DFT results

At the r²SCAN level, InNi2Sn intermetallic (P4/mmm) shows an atomic volume of 15.3 Å3/atom.